First-principles data

We ran DFT (LDA) on rhombohedral Bi in R-3m and found that its softest optical mode frequency at q = 0 (negative if unstable) is 62.81 cm⁻¹.